{"compound": "amorphous 20.5Ga2O3–39.7ZnO–16.4In2O3–23.3SiO2 (mol%)", "method": "r2SCAN with HSE06's shift", "remark": "a learned potential made the glass", "index of refraction (n) for 633 nm light": 1.877}
{"compound": "amorphous 37.3SnO2–32.8ZnO–13Ga2O3–16.9HfO2 (mol%)", "method": "r²SCAN", "remark": "a learned potential made the glass", "static k value": 14.8}